DFT results

According to LAK on r2SCAN geometries, bulk InAs (F-43m) in which Ca substitutes for 6.25% of the In (N_Ca = 1.1×10²¹ cm⁻³) (regular array of uncharged dopant atoms, r2SCAN+rVV10-optimized cell of the undoped host, spin-orbit effects omitted) (remark: the same calculation in HSE06 missed its lab check) has a Burstein–Moss shift ΔE_BM (undoped host, rigid bands, same hole concentration) of 0.534 eV, a m_opt (pristine host, rigid-band model, equal hole density) of 0.516 m₀ and an unscreened plasma energy of the undoped host in the rigid-band approximation at the same hole concentration of 1.72 eV.